B3 beryllium monosulfide, uniaxially strained by -1% along [110] by DFT (LDA) → energy relative to the unstrained structure 0.858 meV atom⁻¹, uniaxial tensile stress (negative in compression) -1.802 GPa
InGa₂AlAsSb₃ in Cm by DFT-PBEsol → K_0 53 GPa
Ta₂FeCoNi₄ in Cmmm by DFT (LDA) → near-Fermi-level density of states (DOS, window half-width ≈ 0.2 eV) 0.996 states/eV per atom, spin polarisation in the vicinity of the Fermi level -52.22 %, largest atomic spin magnetic moment 1.341 μ_B
NaLiSeO₄ in I4̄ by DFT-PBEsol → wavenumber of the lowest-lying optical phonon at the Brillouin zone centre (negative if imaginary) 117.2 cm⁻¹, one-third of the trace of the high-frequency dielectric tensor 2.351, long-wavelength refractive index n_∞ averaged over polarisation directions 1.533, birefringence (n_e − n_o) 0.011
RhClBr₂ in C2/m by rVV10 (remark: doubtful) → hole conductivity effective mass (directional harmonic mean) 2.822 m_0
Ga₂AlPAs₂ in I4̄m2 by DFT-PBEsol → elastic constant C13 54.48 GPa, elastic constant C33 117.1 GPa, elastic constant C44 56.44 GPa, ν_VRH 0.252, hardness (Vickers, empirical estimate) 6.737 GPa, polycrystalline longitudinal elastic wave velocity v_l 5.535 km/s
K₄H₂ClBr in P2/m by PBEsol+D3 → G_H 8.34 GPa, VRH Young's modulus 20.85 GPa, ν_VRH 0.249, polycrystalline longitudinal elastic wave velocity v_l 3.469 km/s, v_t (polycrystal) 2.004 km/s
Ta₂Zr₂Ru in I4/mmm by MACE-MPA-0 (machine-learned potential) → formation energy per atom -0.13 eV per atom
CaCd₇O₈ in P3m1 by DFT-PBEsol → formation energy per atom -1.25 eV per atom
Hf₂SnVO₈ in Cmm2 by DFT-r2SCAN (remark: doubtful) → electron effective mass 5.21 m_0
aluminium monotelluride (AlTe) in R3m, at p = 2 GPa by PET-MAD-S 1.6+D3(BJ) (machine-learned potential) → V/N 29.1 Å³/atom
Y₂SiS in R3̄m by DFT-r2SCAN (remark: without LO-TO splitting) → highest phonon wavenumber at q = 0 (without LO–TO splitting) 332 cm⁻¹